antiparallel bilayer of BN in Ab Cb stacking, registry given bottom first, anions in caps by rev-vdW-DF2 (remark: not checked against measurements) => interlayer shear mode frequency in the rigid-layer approximation 26.6 cm⁻¹, ω_LBM (rigid layers) 84.2 cm⁻¹
the aqueous conversion of [Co(SO4)2(H2O)4]²⁻ (octahedral, quartet, ligand bound by 2 sulfuryl O) to [Co(SO4)2(H2O)3]²⁻ (octahedral, quartet, ligand bound by 3 sulfuryl O), balanced by liquid water; ligand, in any protonation state: sulfate by PBE0-D3(BJ)/SMD//B3LYP-D4 with no outer waters (remark: not checked against measurements) => standard Gibbs energy change (ΔG°, 25 °C) 4.0 kJ/mol
clean Si0.5Ge0.5(001)-2×1, strained to the lattice of Si (−2.0%), reaction P (adatom) + Si (top layer) → P (top layer) + Si (adatom) (an adatom's exchange into the top layer), 2.36 nm² cell by HSE06-D3(BJ)//r2SCAN+rVV10 (remark: not checked against measurements; one random arrangement of the alloy) => reaction barrier 1.01 eV, ΔE‡_rev 0.74 eV, energetic span of the reaction path (largest rise from any state to a later one) 1.15 eV
amorphous Ga-Zn oxide (Ga:Zn = 1:5), O atom (bonded to 4 Zn at 1.95 to 2.08 Å), defect-free, quenched sample 2 by r2SCAN (remark: such values missed their lab check; a learned potential made the glass; the sign means little, as η is near 1) => ¹⁷O quadrupole coupling constant (C_Q) 2.73 MHz, EFG tensor asymmetry 0.99
C (Fd-3m), extrinsic stacking fault on (111) by r2SCAN (remark: not checked against measurements) => planar fault energy 251 mJ/m², unrelaxed fault energy 304 mJ/m²
surface step MoO(OH)Br2* + H* ⟶ MoOBr2* + H2O* on tetragonal MoSi2(112) terminated by Si by harmonic transition-state theory on RPBE//rev-vdW-DF2 (remark: the surface itself rearranges; only an estimate, as no saddle converged; further bonds break past the saddle) => log10 of the forward rate coefficient in s⁻¹ per surface site at 200 °C, for unit coverages of the reactants 4.1, log10 of the forward rate coefficient in s⁻¹ per surface site at 300 °C, for unit coverages of the reactants 5.8, log10 of the forward rate coefficient in s⁻¹ per surface site at 400 °C, for unit coverages of the reactants 7.0, common logarithm of the rate constant of the back reaction in s⁻¹ per site, at 300 °C and unit coverages 9.8
isolated Rh adatom at an Co-alloyed B-type step edge on Rh(111) (Co in alternate edge sites) by transition-state theory on PBEsol (remark: the same calculation in r2SCAN+rVV10 missed its lab check on barriers; the added element's arrangement is assumed) => adatom jump rate per path on the terrace at 25 °C 8.6e+08 s⁻¹, adatom jump rate per path on the terrace at 100 °C 4.2e+09 s⁻¹, adatom jump rate per path on the terrace at 250 °C 2.5e+10 s⁻¹, adatom jump rate per path on the terrace at 400 °C 6.8e+10 s⁻¹
wurtzite GaN alloyed with Zn and Ti at 12.5% and 12.5% of the cation sites, respectively, relaxed lattice parameters and positions (zero stress), one Ga36Zn6Ti6N48 SQS, no configurational averaging by r2SCAN+rVV10 => mean Bader charge on Ga atoms 1.66 e, mean Bader charge on Ti atoms 2.04 e, mean Bader charge on Zn atoms 1.12 e, mean Bader charge on N atoms -1.64 e
pristine rutile SnO2(110) after substitution of 2 Cl for each of 7.0 O/nm², removal of one surface atom as SnCl4(g), 1.29 nm² surface cell by r2SCAN+rVV10 (remark: not checked against measurements; a rebuilt layer, which a real surface needn't reach; an upper bound; sensitive to the slab's thickness) => energy cost of removal at the easiest site found, with any ligands abstracted from the surface 0.27 eV
pair of neutral Se and Hg atoms in vacuum, lowest-energy electronic solution found, classical scattering integral over the repulsive part of the pair potential, Hg impact on Se at rest, energy as E_lab by scalar-relativistic r2SCAN (remark: not checked against measurements) => S_n(E = 354 eV) 708 eV Å², S_n(E = 1062 eV) 1400 eV Å², S_n(E = 3540 eV) 2670 eV Å², S_n(E = 10620 eV) 4410 eV Å²
otherwise H-covered 4H-SiC(0001) with bilayer steps, reaction CH3* + H* → CH4(g) (recombinative desorption) at two neighbouring atoms of a step's edge (C-CH3 and C-H), 2.62 nm² cell by r2SCAN+rVV10 (remark: the saddle covers only part of the step) => zero-point energy correction to the activation energy -0.28 eV
clean (010) face of orthorhombic NiSi (Pnma, shortest axis b), surface Ni atom (bonded to 4 Si, and to C of the adsorbate; 0.1 Å below the adsorbate-free surface's top heavy atom) beside intact adsorbed CF, surface coverage 0.89 nm⁻² by PBEsol ΔSCF on r2SCAN+rVV10 geometries (remark: its lab check passed, but had no case like this; the thin slab distorts; the surface is metastable, as it has a lower form; its calibration, in a metal, may not carry over; a bond of the surface opens) => binding energy of the Ni 2p3/2 photoemission line (zero at the Fermi level, calibrated using one measured line) 853.01 eV
LaNi2Sn2 (I4/mmm), r2SCAN structure by PBEsol + Boltzmann transport with a constant mean free path (remark: the same calculation in r2SCAN missed its lab check) => initial slope dρ_H/dB of the ordinary Hall resistivity for B ∥ a at 295 K (negative if electron-like) 2.35 ×10⁻¹⁰ m³/C, R_H (ordinary, B → 0, B ∥ c, T = 295 K, negative if electron-like) -0.019 ×10⁻¹⁰ m³/C, orientation-averaged normal Hall coefficient at 295 K (low field, negative for n-type conduction) 1.56 ×10⁻¹⁰ m³/C
conversion of Zn(OH)(OIn(OH)2(H2O))(H2O)2 into In(OH)2(OOH)(H2O) and Zn(OH)2(H2O)2 by reaction with H2O2 in water, undissociated species, c = 1 mol/L, pure H2O as implicit solvent only by PBE0-D3(BJ)/SMD//B3LYP-D4 (remark: checked against only a few measurements) => reaction free energy at 25 °C 77.2 kJ/mol
thermal ALD of Ru on Ru(0001) from Ru(cod)(CO)3, then O2, then NH3, doses: 10 Pa for 2 s then 100 Pa for 10 s then 100 Pa for 10 s, with 5 s purges, cod: 1,5-cyclooctadiene by a mean-field microkinetic model on RPBE//rev-vdW-DF2 (worse than guessing on published processes) (remark: this model missed its lab check; the model has no sink for the precursor's carbon, so any that stays limits growth; no growth of Ru, with solid C favoured; that may be false, as this functional puts deposition too far uphill) => net Ru GPC at 200 °C 0.00 atoms/nm², net Ru GPC at 300 °C -0.0095 atoms/nm²
homogeneous gas reaction GeCl4 + SiF2 → GeCl3SiClF2 (bond insertion) by ωB97X-D3(BJ) => activation entropy at 298 K and 1 bar relative to the separated reactants on the singlet surface -155.5 J/(mol K), zero-point vibrational energy contribution to the enthalpy of activation from separated reactants along the singlet path 3.3 kJ/mol
amorphous Si2N2O (1.7 NH2/nm², 3.4 OH/nm², 3.4 NH/nm²), reaction O-H* + PH2(tBu) → O-PH(tBu)* + H2 (PH2(tBu) = (tert-butyl)phosphine), 1.18 nm² supercell, gas pressure 10 Pa by transition-state theory on r2SCAN+rVV10 (remark: this method missed its lab check on sticking probabilities; its edge-sharing tetrahedra may be unusually reactive; one patch of a glass that a learned potential made; the slab has a lower form; with estimated vibrations) => log10 of net reaction events per site per second at 150 °C, disregarding competing reactions -24.3, log10 of net reaction events per site per second at 250 °C, disregarding competing reactions -19.8, log10 of net reaction events per site per second at 350 °C, disregarding competing reactions -16.7, log10 of net reaction events per site per second at 450 °C, disregarding competing reactions -14.4
amorphous HfO2 network, reaction Hf-O + HF → Hf-F + H-O of one molecule with one Hf-O bond, one bond chosen for a low-lying TS, d(Hf–O) = 2.08 Å, ∠Hf–O–Hf = 106° and 147° from this bond, 6 O on the attacked Hf, 3 Hf on the leaving O by r2SCAN+rVV10 (remark: this method missed its lab check on reaction energies; a learned potential made the glass; other bonds change too; the search is unsure in glasses with a metal; the molecule falls apart with no barrier; the attacked bond doesn't fully break) => ΔG_r (T = 25 °C, p_i = 1 bar for every gas) -0.60 eV, ΔG_r (T = 400 °C, p_i = 1 bar for every gas) 0.00 eV, ΔG_r (T = 900 °C, p_i = 1 bar for every gas) 0.78 eV
H2O2 oxidation of the Ge–Ge linkage of GeH2(GeH3)-GeH3 (a molecular model of germanium) in water, concerted oxidation with 3 additional explicit waters, etchant concentration 1 mol L⁻¹ by LC-ωPBE-D3(BJ)/SMD//B3LYP-D4 (remark: this method missed its lab check) => Gibbs free energy of association of the separated reactants into the reactant complex at 25 °C 26.4 kJ/mol, Gibbs energy of the transition state relative to the separated reactants (2 Ge-O bonds form, Ge-Ge breaks, O-O breaks and 4 H transfers, 25 °C) 209.2 kJ/mol, Gibbs free energy of the product complex relative to the separated reactants at 25 °C -324.6 kJ/mol
Sr3Sn2O7 in the Ruddlesden-Popper structure, stress-free, space group Cmc21, the ideal Ruddlesden-Popper cell's axes a ≤ b, single domain at 0 K and fixed strain by PBEsol (remark: not checked against measurements) => secant permittivity along b between ±1 MV/cm 17.7, polarization change ΔP along b under a field of 1 MV/cm applied in the stiffer sense 1.47 μC cm⁻², stored energy density at 1 MV/cm along the b axis for the stiffer field polarity 0.73 J/cm³, induced dipole moment per unit volume at 1 MV/cm along the dielectrically softer sense of b 1.49 μC cm⁻², volumetric capacitive energy density at 1 MV cm⁻¹ along b, for the field sign giving the larger induced polarization 0.74 J/cm³
N-adatom 2×2 surface of AlN(0001), covered with H, reaction Al(CH3)3(g) + H* → Al(CH3)2* + CH4(g) (exchange with a surface group; the molecule's C atom bonds to the surface group's H atom, and the rest of the molecule stays on the surface) at a surface N adatom, 1.00 nm² surface cell by transition-state theory on r2SCAN+rVV10 (remark: not checked against measurements) => log rate (base 10, s⁻¹ per free site) with the gas at 1 Torr as the initial state, at 1100 °C 0.4, log rate (base 10, s⁻¹ per free site) with the gas at 1 Torr as the initial state, at 1350 °C 0.4, log rate (base 10, s⁻¹ per free site) with the gas at 1 Torr as the initial state, at 1600 °C 0.4, log10 k_int (k_int in s⁻¹, from an intermediate) at 1100 °C 7.5, log10 k_int (k_int in s⁻¹, from an intermediate) at 1350 °C 8.3, log10 k_int (k_int in s⁻¹, from an intermediate) at 1600 °C 8.9
clean Co(0001) surface, reaction EtOH → OEt* + H* (by O-H scission; EtOH = ethanol), 0.84 nm² supercell by optB88-vdW//r2SCAN+rVV10 (remark: r2SCAN+rVV10 missed its lab check on barriers) => reaction barrier from the adsorbed state 0.86 eV, transition-state energy relative to the separated reactants 0.17 eV
Al (Fm-3m), Mn-H pair (Mn on Al's site and interstitial H), 108 atoms in the defect-free supercell by r2SCAN => Mn–H distance in the lowest-energy configuration found 1.73 angstrom
BaTiO3-based perovskite alloy with 1 Y on the Ti sublattice and 1 F on the O sublattice per 8 formula units, minimum-energy configuration among those sampled, fully optimized, P1 symmetry, a ≤ b ≤ c in pseudocubic notation by PBEsol on r2SCAN+rVV10 geometries (remark: this method missed its lab check) => ε_∞,aa 5.40, high-frequency dielectric constant along b 5.33, optical dielectric constant along the c axis 5.21